At the DFT (r2SCAN) level, SnGeSi (P-3m1, no. 164) shows an a-axis length of 4.162 Å, a c-axis lattice parameter of 10.25 Å, a theoretical density of 4.738 g/cm3, a ⟨dNN⟩ of 2.464 Å, a d_min(Ge–first shell) of 2.400 Å and a maximum distance from Ge to its first-shell neighbors of 2.592 Å.